Calculated properties

Compound  Symmetry  Case  Method  Remark  ΔEf [eV per atom]
Ni2OSe  R-3m, #166  -  DFT (PBEsol)  -  -0.30
TaMnPtAl  F-43m, #216  -  SevenNet-0 (machine-learned potential)  -  -0.60
W3VS5Se3  P3m1, #156  -  r2SCAN meta-GGA  doubtful: it includes the strain energy of another functional's geometry  -0.83
ScH2F  P4/mmm, #123  -  DFT (PBEsol)  -  -1.45
Mn7CuPt2O12  C2, #5  -  PBE+U  -  -1.55
Co2Pt5NiSi8  Cm, #8  -  r2SCAN meta-GGA  doubtful: it includes the strain energy of another functional's geometry  -0.62
FeMo2  P-3m1  P-3m1 order with 42% unlike pairs  DFT (PBEsol)  -  0.12
LaBa2NbO6  P4/mmm, #123  -  DFT (PBE)  -  -2.83